Calculated properties

[a learned potential] amorphous Se-Ge-Te (37 at.% Ge and 23.9 at.% Te, balance Se): density = 4.664 g/cm³, number density = 31.82 atoms/nm³, mean coordination = 2.764
[r2SCAN+rVV10] amorphous silicon barium oxide (Si0.84Ba0.16O1.84) (remark: a learned potential made the glass): density = 2.898 g/cm³, Young's modulus = 56.1 GPa, mean coordination of the cations = 4.51, mean bond length = 1.942 Å, formation energy = -3.04 eV/atom
[r2SCAN+rVV10] amorphous S-Te-Si (34 at.% Te and 20 at.% Si, balance S) (remark: a learned potential made the glass): density = 3.406 g/cm³, Young's modulus = 14.6 GPa, mean coordination = 2.45, mean bond length = 2.336 Å, formation energy = -0.330 eV/atom
[r2SCAN+rVV10] amorphous tantalum gallium titanium silicon oxide (Ga/(Ta+Ga+Ti+Si) = 0.26, Ti/(Ta+Ga+Ti+Si) = 0.22, Si/(Ta+Ga+Ti+Si) = 0.14) (remark: a learned potential made the glass): density = 5.514 g/cm³, Young's modulus = 90.2 GPa, mean coordination of the cations = 5.01, mean bond length = 1.894 Å, formation energy = -2.83 eV/atom